Simulation summary

When the Os(Si) defect in 4H-SiC (4H polytype, charge +1, spin 1/2, on the quasi-cubic site of Si, about Cs symmetry, nucleus: Si with 4 C at 1.87 to 1.91 Å, 3.09 Å from the atom with the most spin, mean of 2 alike) is calculated with r2SCAN on HSE06 geometries (remark: the isotropic part lacks core polarization), the A_iso(²⁹Si) is -37.3 MHz and the anisotropic HF interaction constant b for ²⁹Si (defined by A∥ = a + 2b) is -4.04 MHz.
When a nearest-neighbor Sb(Si)–Te(Si) pair in Si (charge 0, spin 1/2, about C3v symmetry, nucleus: Si with 4 Si at 2.36 Å, 4.46 Å from the atom with the most spin, mean of 3 alike) is calculated with DD-PBE0 on HSE06 geometries (remark: the cell is far too small for this state; the isotropic part lacks core polarization), the A_iso(²⁹Si) is -21.9 MHz and the anisotropic HF interaction constant b for ²⁹Si (defined by A∥ = a + 2b) is 0.11 MHz.